MnNiGa2 (P4/mmm)
functional: r2SCAN
d$_{NN}$(Ni–Ga): 2.50 angstrom
d$_{NN}$(Mn–Ga): 2.67 angstrom

MgFe2Br8 (C2/m)
functional: r²SCAN+U+rVV10
remark: Some of its fitted couplings may be false, so none of these values can be relied on
average spin moment m$_s$ per Fe site including the moments it induces: 5 μ_B